Calculated properties

| Compound | Symmetry | Method | Mean atomic volume [Å³ per atom] |
|---|---|---|---|
| Cu3 Hf4 Os1 | P4/mmm, no. 123 | DFT-PBE | 17.2 |
| Ir1 Li1 O3 | C2/m, no. 12 | DFT-r2SCAN | 11.2 |
| Cl1 Cu1 Te1 | Pm, no. 6 | r²SCAN+rVV10 | 25.2 |
| As2 Rb1 Ru2 | I4/mmm, no. 139 | DFT-r2SCAN | 22.8 |